Calculated properties

Q: What does HSEsol give for Bi3AlO6 in R3?
A: The computed minimum direct energy gap is 3.493 eV.

Task: estimate the HSE result for alpha-BiB3O6 in C2 (+1.5% biaxial strain in the (100) plane).
Answer: computed minimum direct energy gap 5.543 eV